r²SCAN run on Bi3TaO7 (P-1) finished: position of the strongest infrared absorption band = 135 cm⁻¹, maximum IR mode intensity = 1351 km/mol, infrared intensity sum = 16363 km/mol, maximum polar-mode LO frequency ω_LO = 704 cm⁻¹
r2SCAN+rVV10 and HSE06 run on C9H11MnN9O2 (C2/c) finished: position of the strongest infrared absorption band = 3249 cm⁻¹, maximum IR mode intensity = 3784 km/mol, infrared intensity sum = 11810 km/mol, maximum polar-mode LO frequency ω_LO = 3275 cm⁻¹
r²SCAN run on tetragonal NbPrNaKO5 (#129) finished: position of the strongest infrared absorption band = 364 cm⁻¹, maximum IR mode intensity = 1797 km/mol, infrared intensity sum = 5983 km/mol, maximum polar-mode LO frequency ω_LO = 853 cm⁻¹
r2SCAN+rVV10 and r2SCAN run on Tl4PbI6 (Pbam) finished: position of the strongest infrared absorption band = 52 cm⁻¹, maximum IR mode intensity = 187 km/mol, infrared intensity sum = 1047 km/mol, maximum polar-mode LO frequency ω_LO = 113 cm⁻¹
r2SCAN+U and HSE06 run on orthorhombic NiSeO4 (#63) finished: position of the strongest infrared absorption band = 746 cm⁻¹, maximum IR mode intensity = 815 km/mol, infrared intensity sum = 2839 km/mol, maximum polar-mode LO frequency ω_LO = 955 cm⁻¹
r2SCAN+U and HSE06 run on triclinic CrNiBiO5 (#2) finished: position of the strongest infrared absorption band = 750 cm⁻¹, maximum IR mode intensity = 1136 km/mol, infrared intensity sum = 7743 km/mol, maximum polar-mode LO frequency ω_LO = 906 cm⁻¹
r2SCAN+rVV10 and r2SCAN run on monoclinic InSe finished: position of the strongest infrared absorption band = 151 cm⁻¹, maximum IR mode intensity = 179 km/mol, infrared intensity sum = 444 km/mol, maximum polar-mode LO frequency ω_LO = 203 cm⁻¹
r²SCAN run on cubic Ga2Ca3Ge3O12 (#230) finished: position of the strongest infrared absorption band = 345 cm⁻¹, maximum IR mode intensity = 2628 km/mol, infrared intensity sum = 12845 km/mol, maximum polar-mode LO frequency ω_LO = 800 cm⁻¹
r²SCAN run on chalcopyrite BeGeP2 finished: position of the strongest infrared absorption band = 579 cm⁻¹, maximum IR mode intensity = 370 km/mol, infrared intensity sum = 913 km/mol, maximum polar-mode LO frequency ω_LO = 616 cm⁻¹
PBEsol+U run on monoclinic Eu2GeSe4 (#4) finished: position of the strongest infrared absorption band = 272 cm⁻¹, maximum IR mode intensity = 246 km/mol, infrared intensity sum = 1132 km/mol, maximum polar-mode LO frequency ω_LO = 297 cm⁻¹
r2SCAN+rVV10 and r2SCAN run on orthorhombic Bi2CaBa2 (#36) finished: position of the strongest infrared absorption band = 85 cm⁻¹, maximum IR mode intensity = 161 km/mol, infrared intensity sum = 691 km/mol, maximum polar-mode LO frequency ω_LO = 203 cm⁻¹
r2SCAN+rVV10 and r2SCAN run on Sr4SnSe5 (I4) finished: position of the strongest infrared absorption band = 145 cm⁻¹, maximum IR mode intensity = 557 km/mol, infrared intensity sum = 2372 km/mol, maximum polar-mode LO frequency ω_LO = 201 cm⁻¹
r²SCAN run on tetragonal BeZnSe2 (#115) finished: position of the strongest infrared absorption band = 423 cm⁻¹, maximum IR mode intensity = 875 km/mol, infrared intensity sum = 1423 km/mol, maximum polar-mode LO frequency ω_LO = 543 cm⁻¹
r²SCAN run on rhombohedral Zn4NaAs3 (#166) finished: position of the strongest infrared absorption band = 112 cm⁻¹, maximum IR mode intensity = 1232 km/mol, infrared intensity sum = 2451 km/mol, maximum polar-mode LO frequency ω_LO = 255 cm⁻¹
r²SCAN run on PbBi2Nb2O9 (Cmc21) finished: position of the strongest infrared absorption band = 552 cm⁻¹, maximum IR mode intensity = 2948 km/mol, infrared intensity sum = 23441 km/mol, maximum polar-mode LO frequency ω_LO = 883 cm⁻¹
r²SCAN run on ZrRhSb (F-43m) finished: position of the strongest infrared absorption band = 207 cm⁻¹, maximum IR mode intensity = 948 km/mol, infrared intensity sum = 1024 km/mol, maximum polar-mode LO frequency ω_LO = 246 cm⁻¹
r²SCAN run on tetragonal Al4CON2 (#121) finished: position of the strongest infrared absorption band = 647 cm⁻¹, maximum IR mode intensity = 3155 km/mol, infrared intensity sum = 8404 km/mol, maximum polar-mode LO frequency ω_LO = 945 cm⁻¹
r2SCAN+rVV10 and r2SCAN run on ThSnI6 (P-31c) finished: position of the strongest infrared absorption band = 78 cm⁻¹, maximum IR mode intensity = 732 km/mol, infrared intensity sum = 1658 km/mol, maximum polar-mode LO frequency ω_LO = 161 cm⁻¹
PBEsol+U run on A-type Eu2O3 (P-3m1) finished: position of the strongest infrared absorption band = 216 cm⁻¹, maximum IR mode intensity = 1708 km/mol, infrared intensity sum = 4283 km/mol, maximum polar-mode LO frequency ω_LO = 587 cm⁻¹
r²SCAN run on monoclinic ReBa2LiN4 (#11) finished: position of the strongest infrared absorption band = 826 cm⁻¹, maximum IR mode intensity = 1583 km/mol, infrared intensity sum = 6494 km/mol, maximum polar-mode LO frequency ω_LO = 979 cm⁻¹
r2SCAN and HSE06 run on K2ReF8 (Pnma) finished: position of the strongest infrared absorption band = 571 cm⁻¹, maximum IR mode intensity = 412 km/mol, infrared intensity sum = 1894 km/mol, maximum polar-mode LO frequency ω_LO = 649 cm⁻¹
r2SCAN+rVV10 and r2SCAN run on monoclinic InBr3 (#12) finished: position of the strongest infrared absorption band = 162 cm⁻¹, maximum IR mode intensity = 124 km/mol, infrared intensity sum = 424 km/mol, maximum polar-mode LO frequency ω_LO = 225 cm⁻¹
r²SCAN run on monoclinic Ti2PbO6 (#12) finished: position of the strongest infrared absorption band = 525 cm⁻¹, maximum IR mode intensity = 3502 km/mol, infrared intensity sum = 15964 km/mol, maximum polar-mode LO frequency ω_LO = 809 cm⁻¹
r2SCAN+rVV10 and HSE06 run on orthorhombic EuCl2 (#62) finished: position of the strongest infrared absorption band = 122 cm⁻¹, maximum IR mode intensity = 119 km/mol, infrared intensity sum = 402 km/mol, maximum polar-mode LO frequency ω_LO = 246 cm⁻¹